Calculated properties

sphalerite zinc selenide, point defect Ru_Zn | DFT (r2SCAN) | nearest-neighbor Ru-Se distance (charge state +2) 2.39 Å | ruthenium displacement from the lattice site in the +2 charge state 0.06 Å | nearest-neighbor Ru-Se distance (charge state +1) 2.42 Å | ruthenium displacement from the lattice site in the +1 charge state 0.08 Å | nearest-neighbor Ru-Se distance (charge state -1) 2.52 Å | ruthenium displacement from the lattice site in the -1 charge state 0.00 Å
Na2CdPb (F-43m), r2SCAN structure | r²SCAN + Boltzmann transport with a constant mean free path (remark: this method missed its lab check; the bands' parts of the mean Hall coefficient nearly cancel, so unequal scattering could change even its sign) | ordinary RH at 295 K (low-field limit, negative if electron-like) -18.7 ×10⁻¹⁰ m³/C
the reaction CoCp(CO)* → Co(Cp)* + CO* on Co/Si-terminated CoSi2(110) | r²SCAN+rVV10//rev-vdW-DF2 (remark: this method puts whole depositions too far uphill) | reaction energy for separately adsorbed reactants and products -0.50 eV
non-crystalline InGaZnO4, O atom (bonded to 1 Ga and 3 Zn; 3.40 Å from the defect) at an O vacancy (charge 0; the missing O was bonded to 3 In and 1 Zn; nearest metals In at 1.5 Å, In at 2.0 Å, In at 2.4 Å, Zn at 2.5 Å and Zn at 3.1 Å) | DFT (r2SCAN) (remark: such values missed their lab check; a learned potential made the glass) | ¹⁷O quadrupole coupling constant (C_Q) -2.07 MHz | asymmetry parameter of the nuclear quadrupole interaction 0.85
H-transfer step from adsorbed CH3NH2 to the Cu(111) surface, CH3NH2* → CH3NH* + H* | harmonic transition-state theory on r²SCAN+rVV10//rev-vdW-DF2 (remark: the same calculation in rev-vdW-DF2 missed its lab check on barriers) | log10 kf(200 °C) in s⁻¹ -1.8 | log10 kf(300 °C) in s⁻¹ 0.8 | log10 kf(400 °C) in s⁻¹ 2.6 | log10 of the backward rate constant in site⁻¹ s⁻¹ at 300 °C and unit coverages 4.1 | log10 of the reactive uptake coefficient per gas-surface collision at T = 300 °C -7.3
2L-HfS2 (antiparallel, AbC AcB → AbC BaC sliding), biaxial strain of -4%, stacking sequence read from the bottom up, capital letters denote anions | DFT (LDA) (remark: the same calculation in r2SCAN+rVV10 missed its lab check) | shear domain wall width (Frenkel-Kontorova model) 5.03 nm
amorphous In-Ga-Zn oxide (In:Ga:Zn = 5:1:6), Zn atom (bonded to 5 O; 3.89 Å from the defect) at an O vacancy holding one H (charge -1; as H on metal; the missing O was bonded to 4 In; nearest metals In at 1.7 Å, In at 2.2 Å, In at 2.3 Å, In at 2.6 Å and In at 3.7 Å) | LAK on r²SCAN geometries (remark: such values missed their lab check; a learned potential made the glass; it may ionize in a larger cell; metals trap two of the electrons, and in HSE06 such forms are almost never as stable as charge +1) | ⁶⁷Zn C_Q -8.4 MHz
4-cation-layer free-standing (0001) slab of hexagonal wurtzite AlN (P63mc), 2×2 lateral supercell (A = 33 Å²), F⁻ anions added on the positive polar face and H⁺ cations on the negative one, 3 per face | HSE06 on r²SCAN+rVV10 geometries (remark: not checked against measurements) | E_surf (mean of both faces, relative to the crystal and free HF at 0 K) -0.1 J m⁻² | formation energy from bulk wurtzite (P63mc) and free HF molecules at 0 K -14.4 meV per cation